Relaxed structures from a DFT study of interstitial Ag at the 30° Shockley partial in Ge (Fd-3m)

They can include metastable forms and reference structures, such as a clean host or a free molecule. Learned potentials proposed many of the starting structures, and made any amorphous part.

The defect in the perfect supercell (AgGe576, charge +1), relaxed in r2SCAN:
577
Lattice="20.8635 -19.6703 0 20.8635 19.6703 0 0 0 16.0607" pbc="T T T"
Ge 19.709 -16.39 2.004
Ge 19.705 -13.932 2.004
Ge 26.655 -13.94 2.004
Ge 15.07 -13.11 2.004
Ge 22.022 -13.115 2.004
Ge 15.069 -10.652 2.003
Ge 22.018 -10.657 2.004
Ge 28.97 -10.668 2.009
Ge 10.433 -9.833 2.003
Ge 17.386 -9.834 2.003
Ge 24.335 -9.839 2.006
Ge 10.434 -7.375 2.003
Ge 17.384 -7.377 2.003
Ge 24.318 -7.381 2.01
Ge 31.273 -7.412 2.043
Ge 12.751 -6.557 2.003
Ge 19.701 -6.557 2.004
Ge 26.63 -6.551 2.028
Ge 5.799 -4.098 2.003
Ge 12.751 -4.099 2.003
Ge 19.702 -4.1 2.003
Ge 26.645 -4.093 2.007
Ge 33.64 -4.065 2.043
Ge 8.117 -3.279 2.003
Ge 15.069 -3.28 2.003
Ge 22.019 -3.278 2.004
Ge 28.96 -3.266 2.026
Ge 35.962 -3.267 2.005
Ge 1.163 -0.82 2.004
Ge 8.116 -0.821 2.003
Ge 15.07 -0.822 2.003
Ge 22.022 -0.82 2.003
Ge 28.968 -0.808 2.007
Ge 35.942 -0.809 2.01
Ge 3.481 -0.001 2.003
Ge 10.434 -0.003 2.003
Ge 17.387 -0.004 2.003
Ge 24.338 0.002 2.004
Ge 31.281 0.026 2.027
Ge 38.26 0.007 2.004
Ge 3.478 2.456 2.004
Ge 10.433 2.454 2.003
Ge 17.39 2.454 2.003
Ge 24.341 2.46 2.003
Ge 31.293 2.482 2.01
Ge 38.254 2.465 2.004
Ge 5.796 3.273 2.004
Ge 12.752 3.271 2.003
Ge 19.706 3.276 2.003
Ge 26.658 3.282 2.004
Ge 33.616 3.287 2.006
Ge 12.754 5.729 2.005
Ge 19.709 5.734 2.003
Ge 26.66 5.74 2.003
Ge 33.615 5.744 2.004
Ge 8.111 6.545 2.004
Ge 15.074 6.544 2.005
Ge 22.026 6.556 2.003
Ge 28.977 6.562 2.004
Ge 15.081 9.001 2.005
Ge 22.028 9.014 2.003
Ge 28.979 9.019 2.003
Ge 10.431 9.803 2.005
Ge 17.396 9.829 2.004
Ge 24.345 9.836 2.003
Ge 17.405 12.287 2.005
Ge 24.347 12.294 2.003
Ge 19.719 13.113 2.005
Ge 26.663 13.115 2.003
Ge 19.714 15.572 2.005
Ge 22.03 16.392 2.004
Ge 33.682 -6.605 2.116
Ge 20.866 -17.211 4.011
Ge 23.184 -16.393 4.011
Ge 16.228 -13.93 4.011
Ge 23.181 -13.935 4.011
Ge 18.546 -13.113 4.011
Ge 25.499 -13.117 4.012
Ge 11.592 -10.651 4.011
Ge 18.543 -10.655 4.011
Ge 25.495 -10.659 4.013
Ge 13.91 -9.833 4.011
Ge 20.861 -9.836 4.012
Ge 27.813 -9.841 4.015
Ge 13.909 -7.376 4.011
Ge 20.854 -7.379 4.013
Ge 27.808 -7.383 4.019
Ge 9.276 -6.556 4.01
Ge 16.226 -6.557 4.011
Ge 23.168 -6.556 4.018
Ge 30.12 -6.55 4.033
Ge 9.275 -4.098 4.011
Ge 16.227 -4.099 4.011
Ge 23.174 -4.098 4.013
Ge 30.13 -4.094 4.02
Ge 37.105 -4.093 4.019
Ge 4.641 -3.278 4.011
Ge 11.593 -3.28 4.011
Ge 18.544 -3.28 4.011
Ge 25.49 -3.275 4.016
Ge 32.443 -3.265 4.033
Ge 4.639 -0.821 4.011
Ge 11.593 -0.822 4.011
Ge 18.546 -0.823 4.01
Ge 25.496 -0.817 4.012
Ge 32.458 -0.807 4.019
Ge 39.416 -0.817 4.013
Ge 0.006 0.002 4.011
Ge 6.957 -0.002 4.011
Ge 13.911 -0.004 4.011
Ge 20.863 -0.001 4.011
Ge 27.812 0.009 4.016
Ge 34.777 0.007 4.015
Ge 6.956 2.455 4.011
Ge 13.912 2.453 4.011
Ge 20.866 2.457 4.011
Ge 27.816 2.466 4.013
Ge 34.775 2.465 4.013
Ge 9.274 3.272 4.011
Ge 16.23 3.271 4.011
Ge 23.182 3.279 4.011
Ge 30.132 3.292 4.017
Ge 37.094 3.282 4.012
Ge 9.273 5.73 4.013
Ge 16.234 5.728 4.012
Ge 23.185 5.737 4.011
Ge 30.136 5.747 4.013
Ge 11.593 6.543 4.014
Ge 18.55 6.552 4.011
Ge 25.502 6.559 4.011
Ge 32.455 6.561 4.012
Ge 11.592 9.001 4.019
Ge 18.554 9.01 4.012
Ge 25.504 9.016 4.01
Ge 13.918 9.797 4.02
Ge 20.871 9.833 4.011
Ge 27.82 9.838 4.011
Ge 20.875 12.291 4.012
Ge 27.822 12.295 4.01
Ge 16.267 13.118 4.02
Ge 23.191 13.114 4.011
Ge 23.188 15.572 4.011
Ge 18.559 16.395 4.014
Ge 13.973 12.249 4.106
Ge 19.707 -16.391 6.019
Ge 19.705 -13.933 6.019
Ge 26.659 -13.937 6.019
Ge 15.069 -13.111 6.019
Ge 22.023 -13.115 6.019
Ge 15.068 -10.653 6.019
Ge 22.02 -10.657 6.019
Ge 28.975 -10.661 6.021
Ge 10.433 -9.833 6.019
Ge 17.385 -9.835 6.019
Ge 24.337 -9.837 6.02
Ge 10.433 -7.375 6.018
Ge 17.382 -7.377 6.019
Ge 24.333 -7.379 6.02
Ge 31.293 -7.384 6.025
Ge 12.75 -6.557 6.018
Ge 19.698 -6.557 6.02
Ge 26.649 -6.556 6.023
Ge 33.607 -6.552 6.041
Ge 5.8 -4.098 6.018
Ge 12.751 -4.099 6.018
Ge 19.701 -4.1 6.019
Ge 26.653 -4.098 6.02
Ge 33.62 -4.093 6.025
Ge 8.117 -3.279 6.018
Ge 15.068 -3.28 6.018
Ge 22.017 -3.278 6.02
Ge 28.97 -3.273 6.025
Ge 35.938 -3.274 6.022
Ge 1.164 -0.819 6.019
Ge 8.116 -0.821 6.018
Ge 15.07 -0.823 6.018
Ge 22.021 -0.82 6.019
Ge 28.976 -0.814 6.02
Ge 35.937 -0.815 6.021
Ge 3.482 0 6.019
Ge 10.434 -0.003 6.018
Ge 17.388 -0.005 6.018
Ge 24.338 0.002 6.02
Ge 31.292 0.01 6.023
Ge 38.255 0.003 6.019
Ge 3.479 2.458 6.019
Ge 10.434 2.454 6.019
Ge 17.39 2.452 6.018
Ge 24.341 2.46 6.019
Ge 31.295 2.468 6.021
Ge 38.252 2.461 6.019
Ge 5.797 3.276 6.019
Ge 12.752 3.27 6.019
Ge 19.707 3.275 6.018
Ge 26.657 3.283 6.02
Ge 33.614 3.283 6.02
Ge 12.754 5.727 6.021
Ge 19.71 5.733 6.018
Ge 26.66 5.741 6.019
Ge 33.614 5.741 6.019
Ge 15.075 6.54 6.022
Ge 8.114 6.551 6.019
Ge 22.026 6.555 6.018
Ge 28.976 6.564 6.02
Ge 15.082 8.996 6.029
Ge 22.029 9.013 6.018
Ge 28.978 9.02 6.019
Ge 10.43 9.828 6.022
Ge 17.396 9.829 6.02
Ge 24.346 9.836 6.018
Ge 17.41 12.288 6.029
Ge 24.349 12.293 6.018
Ge 19.723 13.114 6.022
Ge 26.665 13.115 6.018
Ge 19.715 15.572 6.021
Ge 22.031 16.393 6.019
Ge 20.866 -17.211 8.026
Ge 23.184 -16.392 8.026
Ge 16.228 -13.931 8.026
Ge 23.182 -13.935 8.026
Ge 18.546 -13.113 8.026
Ge 25.5 -13.116 8.026
Ge 11.592 -10.652 8.026
Ge 18.544 -10.655 8.026
Ge 25.497 -10.658 8.026
Ge 13.909 -9.834 8.026
Ge 20.861 -9.836 8.026
Ge 27.815 -9.838 8.026
Ge 13.908 -7.376 8.026
Ge 20.858 -7.378 8.026
Ge 27.813 -7.38 8.026
Ge 9.276 -6.556 8.026
Ge 16.224 -6.557 8.026
Ge 23.174 -6.557 8.026
Ge 30.13 -6.556 8.026
Ge 9.275 -4.098 8.026
Ge 16.226 -4.099 8.026
Ge 23.177 -4.099 8.026
Ge 30.136 -4.098 8.026
Ge 37.1 -4.098 8.026
Ge 4.643 -3.278 8.026
Ge 11.593 -3.28 8.026
Ge 18.543 -3.28 8.026
Ge 25.494 -3.276 8.026
Ge 32.452 -3.273 8.026
Ge 4.64 -0.82 8.026
Ge 11.593 -0.823 8.026
Ge 18.546 -0.823 8.026
Ge 25.498 -0.818 8.026
Ge 32.456 -0.814 8.026
Ge 39.414 -0.818 8.026
Ge 0.005 0.001 8.026
Ge 6.958 -0.001 8.026
Ge 13.911 -0.005 8.026
Ge 20.862 0 8.026
Ge 27.814 0.005 8.026
Ge 34.774 0.005 8.026
Ge 6.957 2.456 8.026
Ge 13.913 2.452 8.026
Ge 20.865 2.457 8.026
Ge 27.817 2.464 8.026
Ge 34.775 2.463 8.026
Ge 9.275 3.274 8.026
Ge 16.232 3.266 8.026
Ge 23.181 3.279 8.026
Ge 30.134 3.286 8.026
Ge 37.093 3.281 8.026
Ge 9.274 5.732 8.026
Ge 16.237 5.722 8.026
Ge 23.184 5.737 8.026
Ge 30.136 5.744 8.026
Ge 11.593 6.549 8.026
Ge 18.552 6.551 8.026
Ge 25.501 6.56 8.026
Ge 32.455 6.56 8.026
Ge 11.594 9.007 8.026
Ge 18.556 9.009 8.026
Ge 25.503 9.017 8.026
Ge 13.912 9.826 8.026
Ge 20.872 9.833 8.026
Ge 27.82 9.839 8.026
Ge 13.922 12.285 8.026
Ge 20.882 12.291 8.026
Ge 27.822 12.296 8.026
Ge 16.238 13.114 8.026
Ge 23.195 13.114 8.026
Ge 23.19 15.572 8.026
Ge 18.554 16.394 8.026
Ge 19.707 -16.391 10.033
Ge 19.705 -13.933 10.033
Ge 26.659 -13.937 10.033
Ge 15.069 -13.111 10.033
Ge 22.023 -13.115 10.033
Ge 15.068 -10.654 10.033
Ge 22.02 -10.657 10.033
Ge 28.975 -10.661 10.031
Ge 10.433 -9.833 10.033
Ge 17.385 -9.835 10.033
Ge 24.337 -9.837 10.032
Ge 10.433 -7.375 10.034
Ge 17.382 -7.377 10.033
Ge 24.333 -7.379 10.032
Ge 31.293 -7.385 10.027
Ge 12.75 -6.557 10.034
Ge 19.698 -6.557 10.032
Ge 26.649 -6.556 10.029
Ge 33.607 -6.552 10.011
Ge 5.8 -4.098 10.034
Ge 12.751 -4.099 10.034
Ge 19.701 -4.1 10.033
Ge 26.653 -4.098 10.032
Ge 33.62 -4.092 10.027
Ge 8.117 -3.279 10.034
Ge 15.068 -3.28 10.034
Ge 22.017 -3.278 10.032
Ge 28.969 -3.273 10.027
Ge 35.938 -3.274 10.03
Ge 1.164 -0.819 10.033
Ge 8.116 -0.821 10.033
Ge 15.07 -0.823 10.034
Ge 22.021 -0.82 10.033
Ge 28.975 -0.814 10.032
Ge 35.937 -0.816 10.031
Ge 3.482 0 10.033
Ge 10.434 -0.003 10.033
Ge 17.388 -0.005 10.034
Ge 24.338 0.002 10.032
Ge 31.292 0.01 10.029
Ge 38.255 0.003 10.033
Ge 3.479 2.458 10.033
Ge 10.434 2.454 10.033
Ge 17.39 2.452 10.034
Ge 24.341 2.46 10.033
Ge 31.295 2.468 10.032
Ge 38.252 2.461 10.033
Ge 5.797 3.276 10.033
Ge 12.752 3.27 10.033
Ge 19.707 3.275 10.034
Ge 26.657 3.283 10.032
Ge 33.614 3.283 10.032
Ge 12.754 5.728 10.031
Ge 19.71 5.733 10.034
Ge 26.66 5.741 10.033
Ge 33.614 5.741 10.033
Ge 15.075 6.54 10.029
Ge 8.114 6.551 10.033
Ge 22.026 6.555 10.034
Ge 28.976 6.564 10.032
Ge 15.082 8.995 10.023
Ge 22.029 9.013 10.034
Ge 28.978 9.02 10.033
Ge 10.43 9.828 10.03
Ge 17.396 9.829 10.032
Ge 24.346 9.836 10.034
Ge 17.41 12.288 10.023
Ge 24.349 12.294 10.034
Ge 19.723 13.114 10.029
Ge 26.665 13.115 10.034
Ge 19.715 15.572 10.031
Ge 22.032 16.393 10.033
Ge 13.974 12.248 11.945
Ge 20.866 -17.211 12.04
Ge 23.184 -16.393 12.041
Ge 16.228 -13.93 12.04
Ge 23.181 -13.935 12.04
Ge 18.546 -13.113 12.04
Ge 25.499 -13.117 12.04
Ge 11.592 -10.651 12.041
Ge 18.543 -10.655 12.041
Ge 25.495 -10.659 12.04
Ge 13.91 -9.833 12.041
Ge 20.861 -9.836 12.04
Ge 27.814 -9.841 12.037
Ge 13.909 -7.376 12.041
Ge 20.854 -7.379 12.039
Ge 27.808 -7.383 12.033
Ge 9.276 -6.556 12.041
Ge 16.226 -6.557 12.041
Ge 23.168 -6.556 12.034
Ge 30.12 -6.55 12.02
Ge 9.275 -4.098 12.041
Ge 16.227 -4.099 12.041
Ge 23.174 -4.098 12.039
Ge 30.13 -4.094 12.032
Ge 37.105 -4.093 12.033
Ge 4.641 -3.278 12.041
Ge 11.593 -3.28 12.041
Ge 18.544 -3.28 12.041
Ge 25.49 -3.275 12.036
Ge 32.443 -3.265 12.02
Ge 4.639 -0.82 12.041
Ge 11.593 -0.822 12.041
Ge 18.546 -0.823 12.041
Ge 25.496 -0.817 12.04
Ge 32.458 -0.807 12.033
Ge 39.416 -0.817 12.039
Ge 0.006 0.002 12.04
Ge 6.957 -0.002 12.041
Ge 13.911 -0.004 12.041
Ge 20.863 -0.001 12.041
Ge 27.812 0.009 12.036
Ge 34.777 0.007 12.037
Ge 6.956 2.455 12.04
Ge 13.912 2.453 12.041
Ge 20.866 2.457 12.041
Ge 27.816 2.466 12.039
Ge 34.775 2.465 12.04
Ge 9.274 3.272 12.04
Ge 16.23 3.271 12.041
Ge 23.182 3.279 12.041
Ge 30.132 3.292 12.034
Ge 37.094 3.282 12.04
Ge 9.273 5.73 12.039
Ge 16.234 5.728 12.04
Ge 23.185 5.737 12.041
Ge 30.136 5.748 12.039
Ge 11.593 6.543 12.038
Ge 18.55 6.552 12.041
Ge 25.502 6.559 12.041
Ge 32.455 6.561 12.04
Ge 11.592 9.001 12.033
Ge 18.554 9.01 12.04
Ge 25.504 9.016 12.041
Ge 13.918 9.796 12.032
Ge 20.871 9.833 12.041
Ge 27.82 9.838 12.041
Ge 20.875 12.291 12.04
Ge 27.822 12.295 12.042
Ge 16.267 13.118 12.032
Ge 23.191 13.114 12.041
Ge 23.188 15.572 12.041
Ge 18.559 16.395 12.038
Ge 33.683 -6.606 13.934
Ge 19.709 -16.39 14.048
Ge 19.705 -13.932 14.048
Ge 26.655 -13.94 14.048
Ge 15.07 -13.11 14.048
Ge 22.022 -13.115 14.048
Ge 15.069 -10.652 14.048
Ge 22.018 -10.657 14.048
Ge 28.97 -10.668 14.043
Ge 10.433 -9.833 14.049
Ge 17.386 -9.834 14.048
Ge 24.335 -9.839 14.046
Ge 10.434 -7.375 14.049
Ge 17.384 -7.377 14.049
Ge 24.318 -7.381 14.042
Ge 31.273 -7.412 14.009
Ge 12.751 -6.557 14.049
Ge 19.701 -6.557 14.048
Ge 26.63 -6.551 14.025
Ge 5.799 -4.098 14.049
Ge 12.751 -4.099 14.049
Ge 19.702 -4.1 14.049
Ge 26.645 -4.093 14.046
Ge 33.64 -4.065 14.009
Ge 8.117 -3.279 14.049
Ge 15.069 -3.28 14.049
Ge 22.019 -3.278 14.048
Ge 28.96 -3.266 14.027
Ge 35.962 -3.266 14.047
Ge 1.163 -0.82 14.048
Ge 8.116 -0.821 14.049
Ge 15.07 -0.822 14.049
Ge 22.022 -0.82 14.049
Ge 28.968 -0.808 14.046
Ge 35.942 -0.808 14.043
Ge 3.481 -0.001 14.049
Ge 10.434 -0.003 14.049
Ge 17.387 -0.004 14.049
Ge 24.338 0.002 14.048
Ge 31.281 0.027 14.025
Ge 38.26 0.007 14.048
Ge 3.478 2.456 14.048
Ge 10.433 2.454 14.048
Ge 17.39 2.454 14.049
Ge 24.341 2.46 14.049
Ge 31.292 2.482 14.042
Ge 38.254 2.465 14.048
Ge 5.796 3.273 14.048
Ge 12.752 3.271 14.048
Ge 19.706 3.276 14.049
Ge 26.658 3.282 14.048
Ge 33.616 3.287 14.046
Ge 12.754 5.729 14.047
Ge 19.709 5.734 14.049
Ge 26.66 5.74 14.049
Ge 33.615 5.744 14.048
Ge 8.111 6.545 14.048
Ge 15.073 6.544 14.047
Ge 22.026 6.556 14.049
Ge 28.977 6.562 14.048
Ge 15.081 9.001 14.047
Ge 22.028 9.014 14.049
Ge 28.979 9.019 14.049
Ge 10.431 9.803 14.047
Ge 17.396 9.829 14.048
Ge 24.345 9.836 14.049
Ge 17.405 12.287 14.047
Ge 24.347 12.294 14.049
Ge 19.719 13.114 14.047
Ge 26.663 13.115 14.049
Ge 19.714 15.572 14.047
Ge 22.03 16.392 14.048
Ge 20.864 -17.212 16.056
Ge 23.182 -16.396 16.056
Ge 16.231 -13.924 16.056
Ge 23.176 -13.94 16.056
Ge 18.549 -13.11 16.056
Ge 25.494 -13.127 16.056
Ge 11.592 -10.652 16.056
Ge 18.545 -10.653 16.056
Ge 25.482 -10.671 16.056
Ge 27.805 -9.872 16.056
Ge 13.91 -9.834 16.056
Ge 20.863 -9.835 16.056
Ge 13.909 -7.376 16.056
Ge 20.858 -7.377 16.056
Ge 27.699 -7.42 16.056
Ge 9.275 -6.556 16.056
Ge 16.226 -6.557 16.056
Ge 23.174 -6.556 16.056
Ge 30.001 -6.605 16.057
Ag 32.453 -5.736 16.054
Ge 9.275 -4.099 16.056
Ge 16.227 -4.099 16.056
Ge 23.176 -4.098 16.056
Ge 30.089 -4.064 16.057
Ge 37.107 -4.094 16.057
Ge 4.641 -3.278 16.056
Ge 11.593 -3.28 16.056
Ge 18.544 -3.28 16.056
Ge 25.492 -3.274 16.056
Ge 32.455 -3.135 16.057
Ge 4.639 -0.821 16.056
Ge 11.593 -0.822 16.056
Ge 18.546 -0.822 16.056
Ge 25.496 -0.816 16.056
Ge 39.415 -0.816 16.056
Ge 32.456 -0.692 16.056
Ge 0.006 0.001 16.056
Ge 6.957 -0.003 16.056
Ge 13.911 -0.004 16.056
Ge 20.863 -0.001 16.056
Ge 27.812 0.007 16.056
Ge 34.803 0.026 16.057
Ge 6.955 2.455 16.056
Ge 13.912 2.454 16.056
Ge 20.865 2.457 16.056
Ge 27.817 2.465 16.056
Ge 34.782 2.482 16.056
Ge 9.274 3.272 16.056
Ge 16.23 3.272 16.056
Ge 23.182 3.279 16.056
Ge 30.134 3.287 16.056
Ge 37.101 3.29 16.056
Ge 9.272 5.73 16.056
Ge 16.233 5.729 16.056
Ge 23.185 5.737 16.056
Ge 30.137 5.744 16.056
Ge 11.593 6.541 16.056
Ge 18.55 6.552 16.056
Ge 25.501 6.559 16.056
Ge 32.456 6.561 16.056
Ge 11.593 8.998 16.056
Ge 18.554 9.01 16.056
Ge 25.503 9.016 16.056
Ge 13.914 9.803 16.056
Ge 20.87 9.834 16.056
Ge 27.82 9.838 16.056
Ge 13.959 12.259 16.056
Ge 20.873 12.292 16.056
Ge 27.822 12.295 16.056
Ge 16.26 13.12 16.056
Ge 23.189 13.114 16.056
Ge 23.187 15.572 16.056
Ge 18.561 16.396 16.056
